{"formula": "tetragonal SnGeO4", "sg": "No. 109", "xc": "rigid-ion Morse (force field)", "cell volume per atom [Å3/atom]": 10.7}
{"formula": "trigonal LiLaAg2P2", "sg": "No. 164", "xc": "PET-OMAD-S (machine-learned potential)", "cell volume per atom [Å3/atom]": 18.1}
{"formula": "orthorhombic Cs3RbCa2H8", "sg": "No. 38", "xc": "DFT-r2SCAN", "cell volume per atom [Å3/atom]": 22.9}
{"formula": "orthorhombic GaIn5P3Sb3", "sg": "No. 25", "xc": "TM", "cell volume per atom [Å3/atom]": 28.7}
{"formula": "AgSbHF5", "sg": "I4mm", "xc": "SevenNet-0 (machine-learned potential)", "cell volume per atom [Å3/atom]": 19.5}
{"formula": "IrNiO4", "sg": "I41md", "xc": "DFT-r2SCAN", "remark": "doubtful", "cell volume per atom [Å3/atom]": 9.9}
{"formula": "tetragonal ZrHfO4", "sg": "No. 88", "xc": "MACE-MPA-0 (machine-learned potential)", "cell volume per atom [Å3/atom]": 11.5}
{"formula": "monoclinic Ag4SiSe4", "sg": "No. 8", "xc": "MACE-MPA-0 (machine-learned potential)", "cell volume per atom [Å3/atom]": 23.4}
{"formula": "cubic VAl12", "sg": "No. 204", "xc": "PET-OMat-S (machine-learned potential)", "cell volume per atom [Å3/atom]": 16.7}
{"formula": "orthorhombic Zn8SeTe7", "sg": "No. 25", "xc": "DFT-HSE06", "cell volume per atom [Å3/atom]": 28.2}
{"formula": "Ti5Re3", "sg": "Pmm2", "xc": "SG4", "cell volume per atom [Å3/atom]": 15.3}
{"formula": "orthorhombic InGaAs2", "sg": "No. 65", "xc": "r2SCAN+D4", "cell volume per atom [Å3/atom]": 26.5}
{"formula": "orthorhombic ScTa6Nb2", "sg": "No. 71", "xc": "DFT-HSE06", "cell volume per atom [Å3/atom]": 18.6}
{"formula": "SrYAuS3", "sg": "P21/m", "xc": "DFT-HSE06", "cell volume per atom [Å3/atom]": 23.5}
{"formula": "orthorhombic CdHg2S3", "sg": "No. 44", "xc": "Stillinger-Weber (force field)", "cell volume per atom [Å3/atom]": 25.0}
{"formula": "orthorhombic W4Ru3Ni", "sg": "No. 69", "xc": "DFT-PBEsol", "cell volume per atom [Å3/atom]": 14.2}
{"formula": "tetragonal Pt5GeP", "sg": "No. 123", "xc": "PET-OMat-S (machine-learned potential)", "cell volume per atom [Å3/atom]": 15.7}
{"formula": "cubic CrCo3", "sg": "No. 221", "xc": "MEAM (force field)", "cell volume per atom [Å3/atom]": 11.1}
{"formula": "Ti4MoC4", "sg": "I4/m", "xc": "DFT-PBEsol", "cell volume per atom [Å3/atom]": 10.9}
{"formula": "tetragonal Ti2CrSi2", "sg": "No. 127", "xc": "SG4", "cell volume per atom [Å3/atom]": 13.8}
{"formula": "cubic ZrPd2Sn", "sg": "No. 225", "xc": "DFT-r2SCAN", "cell volume per atom [Å3/atom]": 17.9}
{"formula": "orthorhombic MnFe2", "sg": "No. 69", "xc": "PET-OMat-S (machine-learned potential)", "cell volume per atom [Å3/atom]": 11.2}
{"formula": "monoclinic Sn4Pb3GeSe2Te6", "sg": "No. 6", "xc": "PET-MAD-S 1.6 (machine-learned potential)", "cell volume per atom [Å3/atom]": 32.3}
{"formula": "RbPbTlBr6", "sg": "P312", "xc": "PET-OMAD-S (machine-learned potential)", "cell volume per atom [Å3/atom]": 39.2}